Simulation summary

Q: What does r²SCAN+U give for Cr3B7O13Cl (F-43c)?
A: The largest local spin moment inside an integration sphere is 3.16 μ_B, the average spin splitting in the highest 1 eV of occupied states is 0.001 eV, the average spin splitting in the lowest 1 eV of unoccupied states is 0.00 eV and the energy of the most stable non-altermagnetic spin configuration with respect to the most stable altermagnetic one is 3.2 meV per magnetic atom.

Task: estimate the r²SCAN result for Mn4FeZnN2 (P-6m2).
Answer: largest local spin moment inside an integration sphere 3.04 μ_B

Q: What does r²SCAN+rVV10 give for PuHICl (R3m)?
A: The largest local spin moment inside an integration sphere is 4.33 μ_B.

Task: estimate the r²SCAN+U result for NaNiGaF₆ (P4₂nm).
Answer: largest local spin moment inside an integration sphere 1.77 μ_B and energy of the most stable non-altermagnetic spin configuration with respect to the most stable altermagnetic one -0.8 meV per magnetic atom

Task: estimate the r²SCAN result for CaRu₂O₆ (Pnma).
Answer: largest local spin moment inside an integration sphere 1.26 μ_B and energy of the most stable non-altermagnetic spin configuration with respect to the most stable altermagnetic one -22 meV per magnetic atom

Task: estimate the r²SCAN+U result for CoFeO(PO4) (Pnma).
Answer: largest local spin moment inside an integration sphere 3.90 μ_B, average spin splitting in the highest 1 eV of occupied states 0.016 eV, average spin splitting in the lowest 1 eV of unoccupied states 0.004 eV and energy of the most stable non-altermagnetic spin configuration with respect to the most stable altermagnetic one 9.3 meV per magnetic atom

Task: estimate the r²SCAN+U result for LiTlNiF₆ (P4₂nm).
Answer: largest local spin moment inside an integration sphere 1.75 μ_B and energy of the most stable non-altermagnetic spin configuration with respect to the most stable altermagnetic one -0.9 meV per magnetic atom

Task: estimate the r²SCAN+U+rVV10 result for TlVCl3 (P63/mmc).
Answer: largest local spin moment inside an integration sphere 2.42 μ_B and energy of the most stable non-altermagnetic spin configuration with respect to the most stable altermagnetic one -0.7 meV per magnetic atom